Simulation summary

formula; symmetry; system; functional; remark; result
(001)Ge/GeO2 structure; -; "Ge atom (bonded to 2 O at 1.76 to 1.98 Å and 2 Ge at 2.42 to 2.45 Å; 2.4 Å from the defect's centre; 1.0 Å into the Ge from the interface) at interstitial H (charge +1; 1.0 Å into the amorphous GeO2 from the interface) in a stack"; PBEsol ΔSCF on HSE06 geometries; "atoms' shifts narrowly missed their lab check; one small model of the interface"; "change in the same atom's Ge 2p binding energy on introducing the defect 0.56 eV; initial-state part of the defect-induced Ge 2p BE shift (same atom, with vs. without the defect) 0.68 eV; Ge 2p chemical shift due to final-state effects, relative to the same atom in the defect-free system -0.12 eV"
indium zinc oxide (amorphous, 1 In per 2 Zn); -; "In atom (bonded to 6 O; 3.84 Å from the defect) at interstitial H (charge -1; as H on metal; nearest metals Zn at 1.6 Å, In at 2.2 Å, Zn at 2.4 Å, Zn at 3.1 Å and In at 3.3 Å)"; r2SCAN; "such values missed their lab check, which had only other elements; a learned potential made the glass; usually not the lowest form at this charge"; "nuclear quadrupole interaction constant C_Q(¹¹⁵In) 101 MHz; quadrupolar asymmetry 0.70"
HF2⁻ attack on the Si–N bond of Si(SiH3)3–NHSiH3 (SiRN cluster model) in water; -; 3 further explicit waters, etchant at 1 mol/L, associative path; ωB97M-V/SMD//B3LYP-D4; this method missed its lab check; "electronic energy change on forming the reactant complex from the isolated reactants -30.4 kJ mol⁻¹; ΔE_el(separated reactants → TS1, Si–F formation + H transfer) -13.1 kJ mol⁻¹; electronic energy change on forming the intermediate adduct from the isolated reactants -60.4 kJ mol⁻¹; electronic energy of the exit-channel complex relative to the separated-reactant asymptote -86.5 kJ mol⁻¹"
gas-phase ligand-exchange reaction RhHCl2 + BH3 → RhH2Cl + BH2Cl; -; -; PW6B95-D3(BJ)//ωB97X-D3(BJ); not checked against measurements; 298 K reaction enthalpy -68.7 kJ mol⁻¹
gaseous ZrCl2; -; name: zirconium dichloride; binary-encounter-Bethe (BEB) theory on G0W0 levels//ωB97X-D3(BJ); not checked against measurements; "total ionization cross section at an incident electron energy of 50 eV 12.2 Å²; total ionization cross section at an incident electron energy of 70 eV 12.4 Å²; total ionization cross section at an incident electron energy of 100 eV 11.7 Å²; total ionization cross section at an incident electron energy of 200 eV 8.94 Å²; total ionization cross section at an incident electron energy of 500 eV 5.08 Å²; total ionization cross section at an incident electron energy of 1000 eV 3.04 Å²"
In2O3 (Ia-3) with Sb on 3.12% of the In sites (9.5×10²⁰ cm⁻³); -; periodic array of neutral dopants, site beside 6 O, at the undoped r2SCAN lattice, site symmetry -3, no spin-orbit coupling; TASK on r2SCAN geometries; "the same calculation in HSE06 missed its lab check; another form is close in energy, and other methods may prefer it"; "Burstein–Moss shift of the undoped host at the same electron concentration in the rigid-band approximation 1.623 eV; electron optical mass (pristine host, rigid-band model, same carrier concentration) 0.461 m0; unscreened free-carrier plasma energy from rigid filling of the undoped host's conduction bands to the same electron concentration 2.39 eV"
rutile GeO2; P42/mnm; Si on Ge's site next to a vacancy of Ge, charge -2, spin 1, about C1 symmetry; DD-PBE0 on HSE06 geometries; -; "total net spin on germanium atoms -0.03 electrons; total net spin on oxygen atoms 2.04 electrons; total net spin on silicon atoms -0.01 electrons"
3C-SiC; -; vanadium substituting for Si, net spin 0 μB at charge +1 and 1 μB at charge 0; DD-r2SCAN + one-dimensional multiphonon theory with HSE06 coupling; "other routes probably dominate; such values missed their lab check badly, and real capture can be far faster"; "electron capture cross-section σ_n at room temperature via direct multiphonon emission, defect charge q = +1 before capture 3.1e-24 cm²; direct multiphonon hole capture cross-section at room temperature, charge state 0 3.6e-24 cm²"
amorphous SiO2 with 4.1 OH/nm²; -; "band of the O-H stretch of hydrogen-bonded OH bonded to Si (one mode per cell) at the reacting site before the step O-H* + O-Ru(EtCp)* → (O)2Ru* + EtCpH (earlier: Ru(EtCp)(dmpd) binds at O-H and loses dmpd as Hdmpd; dmpd = 2,4-dimethylpentadienyl), 1.5 nm² cell"; r2SCAN+rVV10; "such values missed their lab check in r2SCAN+rVV10; one small patch, and a learned potential made the glass"; "harmonic frequency ω 2783 cm^-1; ω_harm (D in place of H) 2039 cm^-1"
gaseous Nb(iPr)F4; -; name: tetrafluoro(isopropyl)niobium; ωB97X-D3(BJ); -; "central atom–ligand distance d(Nb–C) 2.123 Å; shortest centre–ligand Nb–F bond distance 1.848 Å; longest centre–ligand distance r_max(Nb–F) 1.877 Å; smallest angle between Nb–C and Nb–F bonds at the same Nb atom 86 deg; largest angle subtended at Nb by C and F 117 deg; smallest F–Nb–F bond angle 90 deg"
indium zinc oxide (amorphous, 1 In per 3 Zn); -; "O atom (bonded to 2 In and 2 Zn; 3.71 Å from the defect) at an O vacancy (charge +2; the missing O was bonded to 1 In and 3 Zn; nearest metals Zn at 2.3 Å, Zn at 2.3 Å, Zn at 2.5 Å, In at 2.5 Å and Zn at 3.1 Å)"; LAK on r2SCAN geometries; "such values missed their lab check; a learned potential made the glass; includes a lasting rearrangement of the glass; the sign means little, as η is near 1"; ¹⁷O quadrupolar coupling constant C_Q 2.02 MHz
Si0.5Ge0.5(100)-(2×1), with one H on each dimer atom; -; band of the symmetric C-H stretch of CH2 bonded to C and N (one mode per cell) at the reacting site after the step Si-H* + Hf(NEtMe)4 → Si-Hf(NEtMe)3* + HNEtMe, 1.2 nm² cell; rev-vdW-DF2; "one random arrangement of the alloy; the product may have lower forms"; mean length of the bonds involved in the stretch 1.113 Å
reactant complex of the gas-phase abstraction Cu(acac)2 + NH2 → Cu(CH3C(O)CHC(CH2)O)(acac) + NH3; -; "triplet; acac: acetylacetonate"; r2SCAN-D4//ωB97X-D3(BJ); not checked against measurements; ΔH_298 with respect to the isolated reactants -16.6 kJ mol⁻¹
organosilicate glass (SiCOH) with one methyl group to three Si (modelled as Si30C10O55H30); -; reaction Si-O + CH3OH → Si-OCH3 + H-O of one molecule with one Si-O bond, at one 1.62 Å bond picked as typical, with the attacked Si bonded to 4 O, and the leaving O to 2 Si at an angle of 136° to the bond; PBE0-D3(BJ) on r2SCAN+rVV10 geometries; "the glass is a bond-switching model; the highest of 2 saddles"; calculated electronic gap of the cell at k = 0 in the transition state (TS) 7.62 eV
HBr/Si(111)-(2×2) adatom/rest-atom reconstruction (bare); -; coverage 0.65 per nm², intact; HSE06-D3//r2SCAN+rVV10; "the same calculation in r2SCAN+rVV10 missed its lab check; at best metastable, as a reacted form is lower in r2SCAN+rVV10"; adsorption energy E_ads (negative = exothermic) -0.41 eV
indium gallium oxide (amorphous, 2 In per 1 Ga); -; "O atom (bonded to 2 In and 1 Ga; 3.20 Å from the defect) at interstitial H (charge -1; as H on metal; nearest metals In at 1.9 Å, In at 2.0 Å, In at 2.3 Å, Ga at 3.2 Å and In at 3.3 Å)"; r2SCAN; "not checked against measurements; a learned potential made the glass; usually not the lowest form at this charge; without the cell's charged background, about 0.2 eV higher per unit of positive charge; with the core hole its sign may differ"; "initial-state oxygen 1s core-electron binding energy minus its mean value in the film without defects -0.30 eV; initial-state oxygen 1s core-electron binding energy minus that of the same atom without the defect -0.10 eV"